Calculated properties

| Formula | Space group | System | Method | Average distance between the defect N atom and 4 neighboring N atoms [Å] | net spin magnetic moment [μB] |
|---|---|---|---|---|---|
| wurtzite AlN | P63mc | N on Al's site, charge +2, C3v symmetry | r²SCAN | 1.572 | 0 |